Computed values

LaDyO₃ (lanthanum dysprosium oxide) (space group Pnma) was studied in r2SCAN meta-GGA, where its optical permittivity ε_opt equals 4.29.

Hg₂Nb₂O₇ (mercury niobium oxide) (space group Fd3̄m) was studied in r²SCANh, where its optical permittivity ε_opt equals 6.22, its frequency of the softest optical mode at the Brillouin-zone center equals -113 cm⁻¹ and its wavenumber of the highest vibrational mode at the Brillouin zone center with TO–LO splitting equals 891 cm⁻¹.

Within r2SCAN meta-GGA, ScInS₃ (scandium indium sulfide) (space group Cmc2₁) is found to have an optical permittivity ε_opt of 6.19.

Within HSE06 hybrid DFT, TiNb3O6 (space group R-3) is found to have an optical permittivity ε_opt of 7.33, a frequency of the softest optical mode at the Brillouin-zone center of 146 cm⁻¹ and a wavenumber of the highest vibrational mode at the Brillouin zone center with TO–LO splitting of 792 cm⁻¹.

Within HSE06 hybrid DFT, Sr₂Al₂O₅ (strontium aluminum oxide) (space group Ima2) is found to have an optical permittivity ε_opt of 3.19, a frequency of the softest optical mode at the Brillouin-zone center of 113 cm⁻¹ and a wavenumber of the highest vibrational mode at the Brillouin zone center with TO–LO splitting of 894 cm⁻¹.

baddeleyite-type TaON was studied in HSE06 hybrid DFT, where its optical permittivity ε_opt equals 7.14, its frequency of the softest optical mode at the Brillouin-zone center equals 132 cm⁻¹ and its wavenumber of the highest vibrational mode at the Brillouin zone center with TO–LO splitting equals 857 cm⁻¹.

Within r²SCANh, Ba3WO6 (space group Fm-3m) is found to have an optical permittivity ε_opt of 4.01, a frequency of the softest optical mode at the Brillouin-zone center of -173 cm⁻¹ and a wavenumber of the highest vibrational mode at the Brillouin zone center with TO–LO splitting of 865 cm⁻¹.

Within r2SCAN meta-GGA, K₂CdSnO₄ (potassium cadmium tin oxide) (space group C2) is found to have an optical permittivity ε_opt of 3.30, a frequency of the softest optical mode at the Brillouin-zone center of 103 cm⁻¹, a wavenumber of the highest vibrational mode at the Brillouin zone center with TO–LO splitting of 688 cm⁻¹ and an average polar-mode frequency ⟨ω⟩ of 140 cm⁻¹.

ScSbTe₃ (space group R3m) was studied in r2SCAN meta-GGA, where its optical permittivity ε_opt equals 17.97.

Within r2SCAN meta-GGA, KHg₂Cl₅ (potassium mercury chloride) (space group P2₁/m) is found to have an optical permittivity ε_opt of 3.40.

Experimentally, NaN3 (R-3m) has an electronic permittivity of 2.2. beta-NaN₃ was studied in r²SCANh, where its optical permittivity ε_opt equals 2.25, its frequency of the softest optical mode at the Brillouin-zone center equals 122 cm⁻¹ and its wavenumber of the highest vibrational mode at the Brillouin zone center with TO–LO splitting equals 2309 cm⁻¹.

Within r2SCAN meta-GGA, Mg3ZnTe4 (space group I-42m) is found to have an optical permittivity ε_opt of 5.55, a frequency of the softest optical mode at the Brillouin-zone center of 58 cm⁻¹ and a wavenumber of the highest vibrational mode at the Brillouin zone center with TO–LO splitting of 292 cm⁻¹.